GFN1-xTB (tight binding) gives rhombohedral tungsten disulphide (uniaxial [112̄0] strain of -0.8%) an E_strain of 0.677 meV/atom and a σ (uniaxial, tension positive) of -1.612 GPa. r2SCAN gives ordered Zr₀.₅Ti₀.₅WSi₂ (Pmm2, #25) (+1% equibiaxial strain in (100)) a density of electronic states g(E) within roughly 0.2 eV on either side of the Fermi level of 0.391 states/eV per atom.